First-principles data

We ran r2SCAN+SOC on Na3Ag3Sb2 (space group R-3m) and found that its directional harmonic mean hole mass ⟨1/mh*⟩⁻¹ is 0.239 m_0.
When Sn2Bi2STe4 (space group P-3m1) is calculated with rVV10 (remark: doubtful: the gap is so narrow that the bands may be inverted), the directional harmonic mean hole mass ⟨1/mh*⟩⁻¹ is 0.092 m_0.
We ran LDA on MgAs2O6 (space group P-31m) (remark: doubtful) and found that its directional harmonic mean hole mass ⟨1/mh*⟩⁻¹ is 2.945 m_0.
We ran r2SCAN+D3(BJ) on Au2SrSnCl6 (space group R-3) and found that its directional harmonic mean hole mass ⟨1/mh*⟩⁻¹ is 2.384 m_0 and its highest phonon frequency at q = 0 for the cell used in the calculation is 242.4 cm-1.
We ran vdW-DF-cx on CsNaTe (space group P-6m2) and found that its directional harmonic mean hole mass ⟨1/mh*⟩⁻¹ is 0.645 m_0.
When SrYAgTe3 (space group Cmcm) is calculated with PBEsol, the directional harmonic mean hole mass ⟨1/mh*⟩⁻¹ is 0.264 m_0, the polycrystalline shear modulus in the Voigt-Reuss-Hill approximation is 13.57 GPa, the Hill-averaged Young's modulus is 36.68 GPa, the isotropic Poisson ratio (VRH) is 0.351 and the speed of sound (longitudinal, polycrystalline) is 3.078 km s⁻¹.
We ran MS-PBEl on NaIrSSe (space group R3m) and found that its directional harmonic mean hole mass ⟨1/mh*⟩⁻¹ is 0.896 m_0.
When chalcopyrite ZnSiN2 is calculated with r²SCAN, the directional harmonic mean hole mass ⟨1/mh*⟩⁻¹ is 1.183 m_0.
When In2Al5As5Sb2 (space group R3m) is calculated with PBEsol, the directional harmonic mean hole mass ⟨1/mh*⟩⁻¹ is 0.151 m_0, the polycrystalline shear modulus in the Voigt-Reuss-Hill approximation is 31.62 GPa, the Hill-averaged Young's modulus is 80.83 GPa, the C11 is 108.4 GPa and the C12 is 38.99 GPa.
When PbLaAgSeTe2 (space group Cmcm) is calculated with BLYP, the directional harmonic mean hole mass ⟨1/mh*⟩⁻¹ is 0.584 m_0.
We ran PBEsol+D3(BJ) on RbHgBiBr3Cl3 (space group P1) (remark: doubtful) and found that its directional harmonic mean hole mass ⟨1/mh*⟩⁻¹ is 4.548 m_0.
We ran r2SCAN+D3(BJ)-ATM on RbKInF5 (space group Pmmm) (remark: doubtful) and found that its directional harmonic mean hole mass ⟨1/mh*⟩⁻¹ is 3.729 m_0.
When CdHg2ZnTe4 (space group Pmm2) is calculated with mBEEF (remark: doubtful: the gap is so narrow that the bands may be inverted), the directional harmonic mean hole mass ⟨1/mh*⟩⁻¹ is 0.058 m_0.
We ran r²SCAN on Ba2LiO2Br (space group R-3m) (remark: doubtful) and found that its directional harmonic mean hole mass ⟨1/mh*⟩⁻¹ is 2.091 m_0.
When Rb2MgSiS4 (space group I-42m) is calculated with r²SCAN, the directional harmonic mean hole mass ⟨1/mh*⟩⁻¹ is 1.678 m_0.
When PbZnS2 (space group Pmn2_1) is calculated with PBEsol, the directional harmonic mean hole mass ⟨1/mh*⟩⁻¹ is 0.786 m_0.
We ran PBEsol on InGa4N5 (space group I-4m2) (remark: doubtful) and found that its directional harmonic mean hole mass ⟨1/mh*⟩⁻¹ is 0.286 m_0.
When CsFeF6 (space group R-3m) is calculated with r2SCAN+rVV10, the directional harmonic mean hole mass ⟨1/mh*⟩⁻¹ is 4.816 m_0 and the largest on-site spin moment is 2.407 μB.
We ran LDA on BaCaW2O8 (space group I-4) (remark: doubtful) and found that its directional harmonic mean hole mass ⟨1/mh*⟩⁻¹ is 2.424 m_0.
We ran LDA on BaSrCa2Sn2 (space group Pmn2_1) (remark: doubtful: the gap is so narrow that the bands may be inverted) and found that its directional harmonic mean hole mass ⟨1/mh*⟩⁻¹ is 0.353 m_0.
When NaZn2AlTe4 (space group I-42m) is calculated with r²SCAN, the directional harmonic mean hole mass ⟨1/mh*⟩⁻¹ is 0.355 m_0.
When Ag4Au2TaNbSe3S5 (space group Pm) is calculated with PBEsol, the directional harmonic mean hole mass ⟨1/mh*⟩⁻¹ is 0.582 m_0, the polycrystalline shear modulus in the Voigt-Reuss-Hill approximation is 15.41 GPa, the Hill-averaged Young's modulus is 39.74 GPa, the highest phonon frequency at q = 0 for the cell used in the calculation is 384.0 cm-1, the formation energy referenced to the P-4m2 phases of Ag4Au2TaNbS8 and Ag4Au2TaNbSe8 is -3.881 meV atom⁻¹ and the isotropic Poisson ratio (VRH) is 0.289.
When B2NP (space group P-4m2) (+1.6% biaxial strain in the (001) plane) is calculated with LAK, the directional harmonic mean hole mass ⟨1/mh*⟩⁻¹ is 0.306 m_0, the elastic strain energy is 6.758 meV atom⁻¹ and the mean in-plane stress σ∥ (positive = tensile) is 7.712 GPa.
When Zn2Pb2SeS3 (space group Pm) is calculated with PBEsol, the directional harmonic mean hole mass ⟨1/mh*⟩⁻¹ is 0.739 m_0, the polycrystalline shear modulus in the Voigt-Reuss-Hill approximation is 15.83 GPa, the Hill-averaged Young's modulus is 42.96 GPa, the isotropic Poisson ratio (VRH) is 0.357 and the speed of sound (longitudinal, polycrystalline) is 3.385 km s⁻¹.